Simulation summary

At the DFT-r2SCAN level, amorphous Zr0.6Tm0.4O1.8 deposited on 4H-SiC (remark: a learned potential made the glass) shows an insulator mass density ρ of 6.570 g/cm³ and an electronic contribution to the insulator's dielectric constant of 4.123. According to r2SCAN+rVV10, a HgCdTe2(100) [zincblende (110)]/hexagonal CuI(10-10) stack has a work of separation W_sep of 0.11 J/m^2, a shortest distance across the interface of 2.58 Å and an interfacial dipole of -0.41 eV. According to HSE06 with r2SCAN's spin-orbit shift, monolayer Mo0.25W0.75Se2 stacked on monolayer WS2 has a computed bandgap of WS2 of 2.044 eV and a computed bandgap of Mo0.25W0.75Se2 of 1.741 eV. According to r2SCAN+rVV10 with HSE06 band edges, a PbZrO3(100)/RuSi(110) junction has a ΔE_v (PbZrO3 relative to RuSi) of -1.10 eV and a ΔE_c (PbZrO3 relative to RuSi) of 1.74 eV.